First-principles data

PtNiCu3 (R3m) | WC | density of states within about 0.2 eV of the Fermi energy: 0.757 states/eV per atom | spin polarization near EF: -42.32 % | maximum local spin moment: 0.423 μB
trigonal TaSn2S6 (P-3m1, #164) | LAK | density of states within about 0.2 eV of the Fermi energy: 0.245 states/eV per atom
rhombohedral EuCuO2 (R-3m, #166) | PBE | density of states within about 0.2 eV of the Fermi energy: 1.084 states/eV per atom | Fermi-surface average of vF: 0.985 10⁵ m/s | spin polarization near EF: 100 % | maximum local spin moment: 6.114 μB
Al2Te3 (P-3m1), -1.2% uniaxial strain along [11-20] | LDA | density of states within about 0.2 eV of the Fermi energy: 0.360 states/eV per atom
monoclinic Hf3PtSi4 (Pm, #6), at the lattice parameters of Ti3PtSi4 | r2SCAN | density of states within about 0.2 eV of the Fermi energy: 0.370 states/eV per atom
rhombohedral Bi3Se4 (R-3m, #166), [1-100] axis strained uniaxially by +0.8% | LDA | density of states within about 0.2 eV of the Fermi energy: 0.409 states/eV per atom | uniaxial tensile stress (negative in compression): -0.056 GPa
CuInO2 (P4mm) | LDA | density of states within about 0.2 eV of the Fermi energy: 0.297 states/eV per atom | Fermi-surface average of vF: 5.634 10⁵ m/s
tetragonal CdSnSTe (P4/mmm, #123) | PBE | density of states within about 0.2 eV of the Fermi energy: 0.174 states/eV per atom | Fermi-surface average of vF: 7.397 10⁵ m/s
rhombohedral Hf5Si4N (R-3m, #166) | revTPSS | density of states within about 0.2 eV of the Fermi energy: 0.428 states/eV per atom
trigonal AgCu2Au (P3m1, #156), +2.4% biaxial strain in (10-10), no Poisson relaxation | revPBE | density of states within about 0.2 eV of the Fermi energy: 0.309 states/eV per atom | Fermi-surface average of vF: 10.98 10⁵ m/s | average in-plane normal stress (+ tensile, − compressive): 4.734 GPa
rhombohedral TiTaB2 (R-3m, #166) | LDA (VWN) | density of states within about 0.2 eV of the Fermi energy: 0.368 states/eV per atom | Fermi-surface average of vF: 6.519 10⁵ m/s
hexagonal MoVP2I2 (P-6m2, #187) | LAK | density of states within about 0.2 eV of the Fermi energy: 0.307 states/eV per atom | spin polarization near EF: 95.84 % | maximum local spin moment: 1.683 μB
hexagonal TiGe (P6_3/mmc, #194), optimized from the NiAs prototype | PBEsol (remark: doubtful) | density of states within about 0.2 eV of the Fermi energy: 0.468 states/eV per atom
trigonal Sn2S3Te (P3m1, #156) | optB86b-vdW | density of states within about 0.2 eV of the Fermi energy: 0.238 states/eV per atom
simple cubic elemental antimony | MS2 (remark: doubtful) | density of states within about 0.2 eV of the Fermi energy: 0.487 states/eV per atom | total energy with respect to the R-3m structure: 39.98 meV per atom
orthorhombic Mn2Fe5Pt (Amm2, #38) | PBEsol | density of states within about 0.2 eV of the Fermi energy: 1.267 states/eV per atom | spin polarization near EF: 16.75 % | maximum local spin moment: 2.379 μB
Cd3SnSe2Te2 (Pmmm), on the lattice of Pb3SnSe2Te2 | PBEsol | density of states within about 0.2 eV of the Fermi energy: 0.198 states/eV per atom
Ni2AgSn (F-43m) | PBE | density of states within about 0.2 eV of the Fermi energy: 0.630 states/eV per atom | Fermi-surface average of vF: 5.640 10⁵ m/s
Sn4SSeTe2 (Pm), on the lattice of Pb4SSeTe2 | LDA | density of states within about 0.2 eV of the Fermi energy: 0.105 states/eV per atom
orthorhombic In2BPSb2 (Imm2, #44) | PBEsol (remark: doubtful) | density of states within about 0.2 eV of the Fermi energy: 0.128 states/eV per atom
HfPdSe4 (P2/m), +3% biaxial strain in the (100) plane | LDA (VWN) (remark: doubtful) | density of states within about 0.2 eV of the Fermi energy: 0.277 states/eV per atom
tetragonal PtCu (P4mm, #99), [100] axis strained uniaxially by -4.5% | PBEsol | density of states within about 0.2 eV of the Fermi energy: 0.726 states/eV per atom
trigonal WTaSTe3 (P3m1, #156), P = 2 GPa | vdW-DF-C09 | density of states within about 0.2 eV of the Fermi energy: 0.780 states/eV per atom
trigonal TaWMoS6 (P3m1, #156) | r2SCAN | density of states within about 0.2 eV of the Fermi energy: 0.254 states/eV per atom